Within r2SCAN + Boltzmann transport with a constant relaxation time, Li2CdPb [Fm-3m] (r2SCAN structure) (remark: this method missed its lab check on Hall coefficients for a constant mean free path; the mean Hall coefficient's sign depends on the scattering that is assumed) is found to have a low-field Hall coefficient R0 at T = 295 K of -0.318 ×10⁻¹⁰ m³/C.